Simulation summary

- tetragonal Pd$_{5}$Ag (P4/mmm), (101) slab, 10.7 Å film: r2SCAN surface energy 1.6 J/m²
- MgIr2In (Fm-3m): LDA density of states within about 0.4 eV of the Fermi level 0.381 states/eV per atom
- monoclinic ordered Li$_{4}$Zn$_{0.5}$Cd$_{0.5}$N$_{2}$ (P2/m): r2SCAN mean electron mass 0.59 electron masses
- rhombohedral GeSe (germanium(II) selenide) (R$\bar{3}$m), atomically thin sheet, 1 layer: LDA (VWN) mean electron mass 0.30 electron masses
- tetragonal NbAu$_{6}$Ni (P4/mmm): PBEsol net moment 0.0 μB per atom
- monoclinic Ba$_{2}$BiNbO$_{6}$ (C2/m): PBEsol bulk modulus 132 GPa
- hexagonal MgTi$_{4}$InN$_{2}$ (P$\bar{6}$m2): HSE06 density of states within about 0.4 eV of the Fermi level 0.393 states/eV per atom
- tetragonal K$_{2}$MgSnTe$_{4}$ (I$\bar{4}$2m), (100) slab, 8.6 Å film: HSE06 theoretical smallest direct gap 2.330 eV